Computed values

Au5Cr (space group P2/m, no. 10) by MACE-MPA-0 (machine-learned potential) (remark: not the ground state) -> formation energy 0.04 eV/atom